[DFT-PBE] K3RbPd6Te8 in C2: average bond length from Rb to its 15 closest atoms = 3.960 Å, average bond length from K to its 15 closest atoms = 3.929 Å